| Crystal | Symmetry | Case | Theory | Remark | Result |
|---|---|---|---|---|---|
| Ge(100)-(2×1), with one OH and one H on each dimer, and every OH on the same side of the row | - | etch step (*Ge)2(*GeH)Ge(OH) + HCl(g) → (*Ge)2GeCl(OH) + *GeH2 (HCl breaking the Ge-Ge dimer bond), at the Ge that starts bonded to O at 1.80, Ge at 2.44, Ge at 2.45 and Ge at 2.51 Å, whose 2.51 Å bond breaks, 1.28 nm² cell | transition-state theory on HSE06-D3(BJ)//r²SCAN+rVV10 with a ωB97M-V cluster correction | r2SCAN+rVV10 missed its lab check on barriers; a higher saddle may lie on the way; a lower path may exist; a proton is already shared or passed in the adsorbed state | base-10 logarithm of the first-order rate constant in s⁻¹ for reaction of the adsorbed reactant at 25 °C -16.3; base-10 logarithm of the first-order rate constant in s⁻¹ for reaction of the adsorbed reactant at 250 °C -3.5; base-10 logarithm of the first-order rate constant in s⁻¹ for reaction of the adsorbed reactant at 600 °C 3.4 |
| a bilayer of SnSSe (S-Sn-Se from the bottom) on GaSe in AbbA BcA stacking | - | sites lettered from the bottom, anions in capitals, strained to a common lattice | LDA | not checked against measurements | valence-band maximum (VBM) vs. vacuum above the slab -5.746 eV; vacuum-aligned CBM (top-side vacuum reference) -5.293 eV |
| amorphous InZnO_x (In/Zn = 5/1) | - | In atom (bonded to 6 O at 2.11 to 2.28 Å), pristine, quenched model 6 | r2SCAN | such values missed their lab check, which had only other elements; a learned potential made the glass | nuclear quadrupole interaction constant C_Q(¹¹⁵In) 178 MHz; electric-field-gradient (EFG) asymmetry η 0.73 |
| Ru on Cu(100)-supported pseudomorphic bilayer Zn (one adatom) | - | - | r²SCAN+rVV10 | not checked against measurements; the search for paths was incomplete; a lower site may have been missed; the adatom is metastable, as it's lower once it enters or rearranges the surface; it may sink or react before it hops; the adatom is partly embedded, or the surface buckles under it; the added element's arrangement is assumed | surface migration energy by the hopping mechanism, second easiest direction 0.410 eV; barrier for replacement of a surface-layer atom by the adatom (exchange process) 0.118 eV |
| amorphous GaZnO_x (Ga/Zn = 2/1) | - | Ga atom (bonded to 4 O; 3.05 Å from the defect) at interstitial H (charge +1; as a hydroxyl; nearest metals Ga at 2.3 Å, Zn at 2.6 Å, Zn at 2.6 Å, Ga at 3.1 Å and Zn at 3.1 Å) | HSE06 on r²SCAN geometries | such values missed their lab check; a learned potential made the glass | ⁷¹Ga quadrupole coupling constant (C_Q) 12.2 MHz |
| Rh(111) (clean surface) | - | C atom (bonded to H, 2 C and Ru, and to Rh of the surface) of intact adsorbed Ru(EtCp)2, adsorbed at a surface density of 1.01 × 10¹⁴ per cm² | PBEsol ΔSCF on r²SCAN+rVV10 geometries | not checked against measurements; partly dissociated, with a bond stretched by over 18% | EB(C 1s) + Φ(adsorbate-free surface) − EB(C 1s of C bonded to H, 2 C and Ru in gaseous Ru(EtCp)2, heavy neighbors at 1.43, 1.43 and 2.18 Å) -0.39 eV |
| Ru(0001) (clean) | - | band of the symmetric C-H stretch of CH3 bonded to three Ru (one mode per cell) at the reacting site after the step InMe3 → InMe2* + Me*, 1.0 nm² surface cell | rev-vdW-DF2 | such values missed their lab check in r2SCAN+rVV10; the product may have lower forms | vibrational frequency in the harmonic approximation 2693 cm⁻¹ |
| gas-phase ligand exchange MoH2(EtCp)2 + Zn(C2H5)2 → MoH(C2H5)(EtCp)2 + ZnH(C2H5) | - | - | transition-state theory with Eckart tunneling on PW6B95-D3(BJ)//ωB97X-D3(BJ) | not checked against measurements | common logarithm of the high-pressure limiting rate coefficient in cm³ molecule⁻¹ s⁻¹ at 100 °C -41.2; common logarithm of the high-pressure limiting rate coefficient in cm³ molecule⁻¹ s⁻¹ at 200 °C -36.0; common logarithm of the high-pressure limiting rate coefficient in cm³ molecule⁻¹ s⁻¹ at 300 °C -32.5; common logarithm of the high-pressure limiting rate coefficient in cm³ molecule⁻¹ s⁻¹ at 400 °C -30.1 |
| amorphous GaZnO_x (Ga/Zn = 5/1) | - | O atom (bonded to 3 Ga at 1.83 to 1.90 Å), pristine, quenched model 4 | HSE06 on r²SCAN geometries | such values missed their lab check; a learned potential made the glass | ¹⁷O C_Q 5.81 MHz |
| Hf1 O4 Zr1 | Pc | F–Y complex (F_O–Y_Zr), polar orthorhombic phase, Hf and Zr in alternate (001) planes, charge -1, spin 1/2, on the O site with 1 Hf and 2 Zr at a mean 2.11 Å, about C1 symmetry, nucleus: O with 2 Hf at 2.14 to 2.18 Å and 2 Zr at 2.14 to 2.18 Å, 2.18 Å from the atom with the most spin | HSE06 | this charge is never the stable one | principal component of A(¹⁷O) with the smallest absolute value 3.85 MHz; intermediate-magnitude principal value of the ¹⁷O hyperfine tensor 5.20 MHz; ¹⁷O principal hyperfine coupling constant (largest in magnitude) -14.9 MHz; core-polarisation term of the isotropic ¹⁷O HFCC 3.66 MHz |
| fluorinated monoclinic ZrO2(001), with 7.5 bridging F per nm² | - | recoil ejection of O from the surface, kick along the outward normal to the O atom, which has 3 O-Zr bonds to the surface and lies 1.75 Å below the highest atom, 1.07 nm² cell at 0 K | r²SCAN molecular dynamics | not checked against measurements | residual outward Ek of escaped O (est., E_recoil = 12.27 eV) 0.33 eV; residual outward Ek of escaped O (est., E_recoil = 13.79 eV) 2.32 eV |
| zinc blende GaN with Sr on 4.17% of the cation sites and Hf on 4.17% of the cation sites | - | stress-free, one quasi-random Ga44Sr2Hf2N48 cell | PBEsol | not checked against measurements | a lattice parameter 4.557 Å |